Calculated properties

[revPBE] (11-20)-oriented Al2PAs surface [R3m, No. 160], 7.9 Å film (remark: doubtful: it includes the strain energy of another functional's geometry): surface energy = 0.7 J/m²
[PW91] (110)-oriented NbTaC2 surface [P4/mmm, No. 123], 8.9 Å film: work function = 3.6 eV
[MS2] (10-10)-oriented w-boron nitride surface [P63mc, No. 186], 8.8 Å film (remark: doubtful: it includes the strain energy of another functional's geometry): surface energy = 2.2 J/m²
[PBE0@PBE] BNbO4 [I41/amd], (110) surface, 8.9 Å film: theoretical band gap = 5.4 eV
[r²SCAN] Al2AsSb [C222, No. 21], neutral Al vacancy (site 1 of 2), 24-atom cell (remark: doubtful): net spin moment of the cell = 0.269 μB, largest spin moment on one atom = 0.038 μB
[GGA-PBE] Sn2Si3C2Ge3 [P1, No. 1], neutral C vacancy (next to 1 Si), 30-atom cell: density of states within about 0.4 eV of the Fermi level = 0.202 states/eV per atom
[r2SCAN+D3(BJ)] PtHfSe3Te [Pm, No. 6]: formation energy = -0.9 eV per atom
[PBE+D3] (100)-oriented epsilon-SnAg3 surface [Pmmn, No. 59], 9.5 Å film: density of states within about 0.2 eV of the Fermi level = 0.269 states/eV per atom
[GGA-PBE] (001)-oriented C49 hafnium disilicide surface [Cmcm, No. 63], 5.5 Å film: density of states within about 0.2 eV of the Fermi level = 0.439 states/eV per atom
[GFN1-xTB (tight binding)] Al6SbAs4P [Cm, No. 8]: bulk modulus = 69 GPa
[r²SCAN] BiScSb2Te6, neutral Bi on the Te site (site 5 of 6) in a sheet, 20-atom cell (remark: doubtful): work function = 5.6 eV
[MACE-MPA-0 (machine-learned potential)] Zn2Ni2SbAs [P4mm, No. 99], neutral Zn vacancy, 24-atom cell, from the pure elements: formation energy = 0.6 eV